Simulation summary

Al substitution for Ni at the (101) TB in MnP-type NiSi, solute at the most compressed Ni site of the GB, 1 atom per 1.01 nm² by r2SCAN (remark: not checked against measurements) => segregation energy from a substitutional site in bulk NiSi (negative if bound) -0.13 eV